Formula	Space group	Theory	Energy of formation [eV per atom]
Sr2Y2Au2SeS5	#6	r2SCAN	-1.8